Computed values

Q: What does r2SCAN+rVV10 with HSE06 band edges give for Fm-3m Ag(100) on Pnnm RuP2(101) (remark: this method failed a lab check: a barrier's change between two metals on one substrate)?
A: The φBn is 0.433 eV and the φBp is 0.612 eV.

Task: estimate the r2SCAN+rVV10 with HSE06 band edges result for P42/mnm Bi2MgO6(110) on Pm-3m SrTiO3(110).
Answer: valence-band edge of Bi2MgO6 above that of SrTiO3 -0.488 eV and conduction-band edge of Bi2MgO6 above that of SrTiO3 -2.75 eV

Task: estimate the r2SCAN+rVV10 result for Hf3Ge2(110) [P4/mbm] on top of CuAu3(111) [Pm-3m].
Answer: ideal work of separation (W_sep) 3.39 J/m^2, shortest nearest-neighbor distance across the interface 2.29 Å and contact potential difference -0.678 eV

Task: estimate the r2SCAN+rVV10 with HSE06 band edges result for ScPt3(100) [Pm-3m] deposited on As2Te3(100) [C2/m] (remark: this method failed a lab check: a barrier's change between two metals on one substrate).
Answer: φBn 0.466 eV and φBp 0.199 eV

Task: estimate the r2SCAN+rVV10 with HSE06 band edges result for Si(111) [Fd-3m] covered by TlInSe2(110) [I4/mcm].
Answer: valence-band edge of TlInSe2 above that of Si -0.353 eV and conduction-band edge of TlInSe2 above that of Si -0.520 eV

Q: What does r2SCAN+rVV10 with HSE06 band edges give for CaSnO3(010) [Pnma] covered by NaN3(01-12) [R-3m]?
A: The valence-band edge of NaN3 above that of CaSnO3 is 0.545 eV and the conduction-band edge of NaN3 above that of CaSnO3 is 1.57 eV.

Task: estimate the r2SCAN+rVV10 result for Ir3Si(001) [I4/mcm] on top of W(111) [Im-3m], lattice match 4.
Answer: ideal work of separation (W_sep) 6.22 J/m^2, shortest nearest-neighbor distance across the interface 2.46 Å and contact potential difference 0.995 eV

Task: estimate the r2SCAN+rVV10 result for Al(110) [Fm-3m] on top of Ag4SiO4(110) [P4_2/n], lattice match 3.
Answer: shortest nearest-neighbor distance across the interface 1.73 Å and potential step due to the interface dipole 0.251 eV

Task: estimate the r2SCAN+rVV10 with HSE06 band edges result for SnSb2Te4(0001) [R-3m] covered by InF3(01-12) [R-3c].
Answer: valence-band edge of InF3 above that of SnSb2Te4 -6.20 eV and conduction-band edge of InF3 above that of SnSb2Te4 0.0170 eV

Q: What does r2SCAN+rVV10 give for P63/mmc V2AlC(0001) on P63/mmc Mg(0001)?
A: The ideal work of separation (W_sep) is 2.70 J/m^2, the shortest nearest-neighbor distance across the interface is 2.68 Å and the contact potential difference is 1.01 eV.

Q: What does r2SCAN+rVV10 give for TiSi(001) [Pnma] on top of CdTe(110) [F-43m]?
A: The shortest nearest-neighbor distance across the interface is 2.70 Å and the potential step due to the interface dipole is -0.646 eV.

Q: What does r2SCAN+rVV10 give for Bi2SiO5(110) [Cmc2_1] on top of CuGaSe2(110) [I-42d]?
A: The ideal work of separation (W_sep) is 0.871 J/m^2, the shortest nearest-neighbor distance across the interface is 1.88 Å and the potential step due to the interface dipole is -2.45 eV.